First-principles data

1. Mg4AlSn (P4/mmm): GGA-PBEsol compression modulus 42 GPa
2. La2Al2Se (C2/m): GGA-PBEsol atomic volume 25.8 Å³ per atom
3. tetragonal Rh<sub>2</sub>PtSn intermetallic (#123): PET-OMat-S (machine-learned potential) elastic stiffness c44 119.7 GPa, polycrystalline Poisson's ratio ν (Hill average) 0.289, polycrystalline P-wave velocity 4.801 km/s, S-wave velocity of the polycrystalline material 2.614 km/s, θ<sub>D</sub> from elastic constants 345.4 K
4. rhombohedral LiLaS<sub>2</sub> (lithium lanthanum sulfide) (#160): vdW-DF-C09 (remark: doubtful: the cell is unstable against strain in DFT) elastic stiffness c11 84.82 GPa, elastic stiffness c12 27.50 GPa, elastic stiffness c13 13.58 GPa, elastic stiffness c33 82.20 GPa, elastic stiffness c44 -22.62 GPa
5. orthorhombic KNa<sub>2</sub>ZnH<sub>5</sub> (potassium sodium zinc hydride) (#71), (001) biaxial strain, ε = -0.5%: r²SCAN strain energy E<sub>s</sub> 0.145 meV atom⁻¹, average in-plane normal stress (+ tensile, − compressive) -0.369 GPa
6. orthorhombic CdCu<sub>2</sub>GeS<sub>2</sub>Se<sub>2</sub> (#42): MS1 electron effective mass 0.09 mₑ
7. cubic CaLaInSn intermetallic (#216): PET-OMat-S (machine-learned potential) formation enthalpy -0.58 eV per atom
8. triclinic SeAt (#2): rVV10 (remark: without LO-TO splitting) highest Γ-point phonon frequency 214 cm-1
9. monoclinic V<sub>5</sub>Ni intermetallic (#10): PET-OMat-S (machine-learned potential) (remark: without LO-TO splitting) highest Γ-point phonon frequency 290 cm-1
10. tetragonal MgPd<sub>5</sub>Se (magnesium palladium selenide) (#123): r²SCAN average DOS within approximately ±0.2 eV of the Fermi level 0.313 states/eV per atom
11. InCu2Sn4 (R-3m), +2% biaxial strain in the (11-20) plane: GGA-PBEsol average DOS within approximately ±0.2 eV of the Fermi level 0.409 states/eV per atom, strain energy E<sub>s</sub> 4.093 meV atom⁻¹, average in-plane normal stress (+ tensile, − compressive) 1.515 GPa
12. MgAgAs-type PtTiGe, under 6 GPa pressure: ωB97X calculated smallest valence-to-conduction band gap at the same k-point 6.917 eV
13. monoclinic NbBaP<sub>2</sub>O<sub>8</sub> (#12), +2.25% uniaxial strain parallel to [100]: r²SCAN strain energy E<sub>s</sub> 1.209 meV atom⁻¹, uniaxial tensile stress (negative in compression) 1.216 GPa
14. rhombohedral Nb<sub>5</sub>Ta<sub>2</sub> intermetallic (#166): LDA average DOS within approximately ±0.2 eV of the Fermi level 1.494 states/eV per atom
15. trigonal CuIn<sub>2</sub>SnBi intermetallic (#156): r²SCAN lattice constant a 4.360 angstrom, unit cell dimension c 7.799 angstrom, volumetric mass density 8.029 g/cm3, average nearest-neighbor distance 2.774 angstrom
16. cubic HfZr<sub>3</sub>C<sub>4</sub> (hafnium zirconium carbide) (#221): LDA average DOS within approximately ±0.2 eV of the Fermi level 0.143 states/eV per atom
17. Rb2TeS2 (Cmc21): TASK electron effective mass 0.57 mₑ
18. tetragonal ZrMoZn<sub>6</sub> intermetallic (#123): MACE-MPA-0 (machine-learned potential) formation enthalpy 0.04 eV per atom
19. Na2Li2Cd2Se3S (C2): GGA-PBEsol (remark: without LO-TO splitting) highest Γ-point phonon frequency 371 cm-1
20. orthorhombic MoPt<sub>2</sub> intermetallic (#71), -1% uniaxial strain parallel to [100]: LDA average DOS within approximately ±0.2 eV of the Fermi level 0.631 states/eV per atom, mean carrier speed at the Fermi energy 5.194 10⁵ m/s
21. rock-salt TiN (Fm-3m), +0.5% biaxial strain in the (001) plane: PBEsol+DMFT calculated band gap 0.00 eV [experiment: unstrained TiN (rock-salt (B1), Fm-3m): band gap 0 eV (a metal, no gap)]
22. tetragonal ZrRhAl<sub>5</sub> intermetallic (#123): r²SCAN resistivity ρ at 300 K 10.9 μΩ·cm
23. trigonal SnHf<sub>2</sub>S<sub>2</sub>Se<sub>4</sub> (#156), [11-20] axis strained by +2%, remaining dimensions unchanged: HSE06+D3(BJ) lowest zone-centre optic mode frequency (negative when imaginary) 21.42 cm-1
24. tetragonal zinc cyanamide (#119): r²SCAN formation enthalpy -0.17 eV per atom